Calculated properties

compound & case & theory & remark & result \\
\hline
excess Be atom in non-crystalline Ru$_{50}$Ti$_{50}$ & geometry-optimized from the largest cavities, site average & DFT (r2SCAN) & not checked against measurements; a learned potential made the glass; the glass settled further at some sites & dissolution energy relative to bulk Be -0.08 eV; saddle-point solution energy of the lowest-barrier hop vs. bulk Be 0.77 eV \\
Hf in place of one Ta atom 3.7 Å below the N-terminated ε-TaN(10-11) surface & - & rev-vdW-DF2 & this method missed its lab check on pure metals & substitution energy E$_{sub}$ (Hf on the Ta site, elemental solid reference states) -1.25 eV \\
4H-CSi & complex of Mg on the Si site and Sc on the Si site, 4H polytype, charge -1, spin 1, on the hexagonal site of Si and the quasi-cubic site of Si, about C1 symmetry, nucleus: Si with 4 C at 1.81 to 1.89 Å, 1.81 Å from the atom with the most spin & hybrid DFT (HSE06) & the ground state is unsure & integrated spin magnetization in the atom's Voronoi volume 0.005 electrons; s-orbital spin population in the atom's PAW sphere -0.003 electrons; site-projected net spin of p character (PAW sphere) -0.008 electrons; d-projected spin magnetization within the atom's PAW sphere 0.011 electrons \\
first transition state (TS1) along the pathway by which H$_{3}$PO$_{4}$ breaks the Y–O bond of Y(OH)F(H$_{2}$O)-OY(OH)$_{2}$(H$_{2}$O) (a cluster representing Y$_{2}$O$_{3}$) in water & 3 further explicit waters, etchant at 1 mol/L, a path on which the metal first binds the new group; at this point: Y-O forms & ωB97M-V/SMD//B3LYP-D4 & - & Wiberg bond index (WBI) for the incipient Y–O bond 0.11 \\
adsorbate-free β-Si$_{3}$N$_{4}$(0001) & F atom (bonded to C; one of 2 alike) of intact adsorbed CHF3, surface concentration Γ = 0.67 nm⁻² & r2SCAN ΔSCF on r2SCAN+rVV10 geometries & not checked against measurements; the surface is metastable, as it has a lower form; at best metastable, as a reacted form is lower; less sure, as electrons probably drifted into a level that the hole pulls down & F 1s core-electron binding energy shift (ΔCEBE) relative to F bound to C in an isolated CHF$_{3}$ molecule 0.54 eV; final-state component ΔE$_{final}$ of the F 1s shift from F bonded to C in CHF$_{3}$ gas -1.49 eV \\
AlAs & vacancy on As's site, charge state +3 & PBEsol (partly with r2SCAN force constants) + T-matrix & not checked against measurements; the defect's scattering is probably a little low; a charged defect's resonance can depend on the cell's size; a lower structure may have been missed; this charge state may not be the stable one & minimum resonant phonon-scattering frequency, sharp or broad, from the phase shifts δ(ω) 4.4 THz \\
amorphous In-Zn oxide (In:Zn = 1:2) & O atom (bonded to 2 In and 2 Zn; 2.97 Å from the defect) at an O vacancy (charge 0; the missing O was bonded to 2 In and 2 Zn; nearest metals Zn at 1.7 Å, In at 2.1 Å, In at 2.1 Å, Zn at 2.7 Å and Zn at 3.3 Å) & LAK on r2SCAN geometries & such values missed their lab check; a learned potential made the glass; it may ionize in a larger cell & ¹⁷O quadrupolar coupling constant C_Q 2.26 MHz \\
adsorbate-free Co (0001) facet & N atom (bonded to 3 C, and to Co of the surface) of intact adsorbed NEt3, surface concentration Γ = 1.19 nm⁻² & RPBE ΔSCF on r2SCAN+rVV10 geometries & not checked against measurements; the hole is probably overscreened in this small cell & core-level N 1s binding-energy shift (relative to N bonded to 3 C in gaseous NEt3, after adding the adsorbate-free surface's work function) 0.31 eV \\